With optB88-vdW//rev-vdW-DF2, we obtain for the surface reaction CHOH_ads → HCO_ads + H_ads on single-crystal Ru(10-15) (remark: the same calculation in rev-vdW-DF2 missed its lab check) an E_a from the adsorbed reactant of 0.67 eV.
With RPBE//rev-vdW-DF2, we obtain for CH3CO(a) → CH3(a) + CO(a) on the iridium (211) surface an E_a from the adsorbed reactant of 0.89 eV.
With optB88-vdW//rev-vdW-DF2, we obtain for IrH(PF3)4* -> Ir(PF3)4* + H* on IrSi(011) with Si termination, in the b < a < c setting (remark: the same calculation in rev-vdW-DF2 missed its lab check; the barrier may be too low, as DFT didn't follow the whole path) an E_a from the adsorbed reactant of 0.31 eV and an E_TS − E(gas-phase reactant) of -0.86 eV.
Calculations on the reaction Mo((CH3)3CN)2(N(CH3)2)(NH)* → Mo((CH3)3CN)2(HN(CH3)2)N* on Mo/N-terminated β-Mo2N(001) with rev-vdW-DF2 (remark: this method missed its lab check; the program warned about an electronic state; a much lower path may exist) yield an E_a from the adsorbed reactant of 2.09 eV.
Calculations on the elementary step cyclo[C(CH2CH3)(O)CHCHCHCH]* → (EtCp)* + O* over Rh(211) with optB88-vdW//rev-vdW-DF2 (remark: the same calculation in rev-vdW-DF2 missed its lab check) yield an E_a from the adsorbed reactant of 0.41 eV.
Calculations on the reaction CHCHCCHCHO* → CHCHCCHCO* + H* on Cu(111) with RPBE//rev-vdW-DF2 yield an E_a from the adsorbed reactant of 0.81 eV.
With RPBE//rev-vdW-DF2, we obtain for the reaction Ru(CH3C(O)CC(CH3)O)* → Ru* + CH3C(O)CC(CH3)O* on Al-terminated RuAl(100) an E_a from the adsorbed reactant of 0.64 eV.
Calculations on CH3CH(CH3)NH* → CH3CH(CH3)N* + H* on the Al-terminated θ-CuAl2(001) surface with optB88-vdW//rev-vdW-DF2 (remark: the same calculation in rev-vdW-DF2 missed its lab check) yield an E_a from the adsorbed reactant of 1.17 eV.
With r2SCAN+rVV10//rev-vdW-DF2, we obtain for surface decomposition of OSiO* to SiO* + O* on the Al termination of Al3Ti(110) (remark: the same calculation in rev-vdW-DF2 missed its lab check; the surface itself rearranges) an E_a from the adsorbed reactant of 0.41 eV.
With optB88-vdW//rev-vdW-DF2, we obtain for the formation of N* and O* from NO* on the Ru/Si-terminated (110) slab of RuSi in its CsCl-type phase (remark: the same calculation in rev-vdW-DF2 missed its lab check) an E_a from the adsorbed reactant of 0.57 eV.
With RPBE//rev-vdW-DF2, we obtain for the surface reaction CH2C(C)CH2_ads → CH2C(C)CH_ads + H_ads on single-crystal Mo(111) an E_a from the adsorbed reactant of 0.53 eV.
With rev-vdW-DF2, we obtain for SiH3Cl* -> SiH2Cl* + H* on PtSi(011) with Si termination, in the b < a < c setting (remark: this method missed its lab check) an E_a from the adsorbed reactant of 0.33 eV and an E_TS − E(gas-phase reactant) of 0.01 eV.
Calculations on the reaction CN* → C* + N* on Si-terminated ZrSi2(021) (axes c < a < b) with optB88-vdW//rev-vdW-DF2 (remark: the same calculation in rev-vdW-DF2 missed its lab check) yield an E_a from the adsorbed reactant of 1.55 eV.
Calculations on the reaction Ni(PF3)2* → Ni(PF3)* + PF3* on Ni/Si-terminated NiSi(111) with optB88-vdW//rev-vdW-DF2 (remark: the same calculation in rev-vdW-DF2 missed its lab check) yield an E_a from the adsorbed reactant of 0.38 eV.
Calculations on SiH3Cl* → SiH2Cl* + H* on O-precovered, Si-terminated tetragonal MoSi2(112) (12.1 O/nm²) (lateral cell area: 1.24 nm²) with rev-vdW-DF2 (remark: this method missed its lab check on clean surfaces' barriers; the surface itself rearranges; the layer has a lower arrangement that the search missed; may include a further rebuilding of the surface) yield an E_a from the adsorbed reactant of 1.42 eV and a reverse reaction barrier with respect to separately adsorbed products of 1.58 eV.
With RPBE//rev-vdW-DF2, we obtain for cobalt–ligand bond scission Co(CH3N(CH3)CH2CHN(CH3)CH3)* → Co* + CH3N(CH3)CH2CHN(CH3)CH3* on Al/Co-terminated CoAl(110) an E_a from the adsorbed reactant of 1.62 eV.